Computed values

Calculations on tetragonal CaMn$_{2}$Sb$_{2}$ (space group No. 105) with r²SCANh yield a formation energy per atom of -0.67 eV/atom. As measured, MgSO4·H2O (C2/c) has a formation enthalpy of -382.9 kcal/mol for MgSO4(H2O)1 (298 K, crystalline). With r²SCAN, we obtain for kieserite (MgSO$_{4}$·H$_{2}$O) a formation energy per atom of -1.80 eV/atom. With r²SCAN+rVV10, we obtain for monoclinic RbTlBr$_{3}$ (space group No. 11) a formation energy per atom of -1.17 eV/atom. Calculations on orthorhombic SrLaO$_{2}$Br (space group No. 65) with r²SCAN+D3 yield a formation energy per atom of -3.20 eV/atom. Calculations on LuZrH3 (space group R-3m) with r²SCAN yield a formation energy per atom of -0.59 eV/atom. Experiment gives PbF4 (I4/mmm) a formation enthalpy of -225.1 kcal/mol, or -1.952 eV/atom (single crystal, 298 K). Calculations on tetragonal PbF$_{4}$ (space group No. 139) (no spin) with r²SCAN yield a formation energy per atom of -2.04 eV/atom. With PBE, we obtain for orthorhombic HoNiSi (space group No. 62) a formation energy per atom of -0.83 eV/atom. Calculations on triclinic Tl$_{3}$InCl$_{6}$ (space group No. 2) with HSEsol yield a formation energy per atom of -1.12 eV/atom.